DFT results

Formula  Space group  Case  Functional  Remark  Migration barrier for 3D diffusion without ZPE correction [eV]  3D diffusion barrier with r2SCAN zero-point correction [eV]
Si₂Ti  Fddd  Cl diffusing interstitially, stable configuration: substitutional Cl on the Si sublattice plus the ejected Si atom  PBEsol on rescaled r2SCAN geometries  not checked against measurements  1.39  1.38